First-principles data

With r2SCAN+rVV10, we obtain for C13H14F2N6O2 (space group P-1) a mean Bader charge (C) of 0.51 e, a mean Bader charge (H) of 0.22 e, a mean Bader charge (O) of -1.24 e, a mean Bader charge (N) of -0.97 e and a mean Bader charge (F) of -0.69 e.
Calculations on CsAs2S4 (space group P-1) with r2SCAN+rVV10 yield an electron mass (at 7° from b) of 0.42 m_e, an electron mass (at 10° from c) of 1.9 m_e and an electron mass (at 5° from the normal to the bc plane) of 2.4 m_e.
With DFT-r2SCAN, we obtain for HfTaGa6 (space group P4/mmm) an elastic constant (C11) of 241 GPa, an elastic constant (C12) of 101 GPa, an elastic constant (C13) of 56.1 GPa, an elastic constant (C33) of 246 GPa, an elastic constant (C44) of 90.1 GPa and an elastic constant (C66) of 130 GPa.
With DFT-r2SCAN, we obtain for Ba2CaMg9 (space group R-3m) an absorption of a small sphere in water (400 to 700 nm) of 22 μm²/μm³ and an absorption of a small sphere in water (700 to 1350 nm) of 4.5 μm²/μm³.
With r2SCAN+rVV10, we obtain for Tl2ReCl6 (space group Fm-3m) a formation energy of -1.16 eV/atom.
Calculations on TaNi6Zn (space group P4/mmm) with DFT-r2SCAN yield a field gradient Vzz (Ta) of 1.92 ×10²¹ V/m², a field gradient's asymmetry (Ta) of 0.00, a quadrupole coupling size (Ta) of 147 MHz, a highest NQR line (Ta) of 31.5 MHz, a field gradient Vzz (Zn) of 0.59 ×10²¹ V/m² and a field gradient's asymmetry (Zn) of 0.00.
With DFT-HSE06, we obtain for KHPO3F (space group P21) a theoretical band gap of 7.18 eV.
With DFT-r2SCAN, we obtain for Mn2Pd8Sb (space group C2/m) a volume of 15.4 Å³/atom.